Calculated properties

Task: estimate the harmonic transition-state theory on rev-vdW-DF2 result for the reaction Ir(CH2CHCH2)(CO)3* → Ir(CH2CHCH)(CO)3* + H* on Ir(211) precovered with 7.7 O per nm² (1.82 nm² cell) (remark: this method missed its lab check on clean surfaces' barriers; a lower path, on which other bonds change too, may exist; the path may rise further; only an estimate, as no saddle converged; may be too fast, as any rise to the separated fragments isn't counted).
Answer: log10 of the reaction probability per collision from the gas (300 °C, if the layer doesn't block it) 0.0

Task: estimate the harmonic transition-state theory on RPBE//rev-vdW-DF2 result for the reaction N2H4* → NH2NH* + H* on Mo(110) precovered with 3.6 PF3 per nm² (1.12 nm² cell) (remark: the barrier may be too high, as the path starts above the reactants' lowest state; any barrier to entering the layer is left out).
Answer: log10 of the reaction probability per collision from the gas (300 °C, if the layer doesn't block it) -0.3